PET-OMAD-S+D3(BJ) (machine-learned potential) run on Al₆Te₂Se₃S (P3m1), -2% isotropic strain within the (0001) plane finished: total energy per atom referenced to zero strain = 6.735 meV/atom, average in-plane normal stress (+ tensile, − compressive) = -2.201 GPa